Calculated properties

PBE+D3(BJ) predicts that Pt3Se4Te2 [P3m1] has a density of states within about 0.4 eV of the Fermi level of 0.317 states/eV per atom.
PBE+D3 gives substitutional B on the Ge site in ordered Ge0.5Si0.5S2 [I-4] (1 in 5) (remark: doubtful) a net spin moment of the cell of 1 μB.
rSCAN gives a thin (111)-oriented layer of dimagnesium germanide (about 11 Å thick, with Sn for the outermost Mg) a work function of 4.11 eV.
PBEsol gives a neutral F vacancy in TaTeF2 [P4/mmm] (32-atom cell) a density of states within about 0.4 eV of the Fermi level of 0.520 states/eV per atom.
PBE predicts that the (111) α-elemental tin surface [Fd-3m] (7.5 Å film, hydrogen-capped) has an ionization potential of 4.50 eV.
PBE predicts that the (110) rutile magnesium difluoride surface (6.5 Å film) (remark: doubtful: it includes the strain energy of another functional's geometry) has a surface energy of 0.52 J/m2.
r²SCAN predicts that the (11-20) surface of CdHgSTe [R3m] (8.7 Å film) has an ionization potential of 5.62 eV.
LDA predicts that substitutional Cl on the S site (site 3 of 3) in TiMoS3Se [P3m1] (1 in 12) has a substitution energy of -0.91 eV.
HSE06 gives the (11-20) GaAlNP surface [P3m1] (5.3 Å film) a calculated smallest direct gap of 2.164 eV.
SevenNet-0 (machine-learned potential) predicts that a neutral Li interstitial defect in zinc-blende carborundum (32-atom cell, Si-rich) has a formation energy of 1.35 eV.
PBEsol predicts that a substitutional Ga dopant in hcp elemental cadmium [P6_3/mmc] (1 in 36) has a substitution energy of 0.32 eV.
MACE-MPA-0 (machine-learned potential) predicts that the (001) HfTa2C3 surface [I4/mmm] (6.7 Å film) has a surface energy of 2.14 J/m2.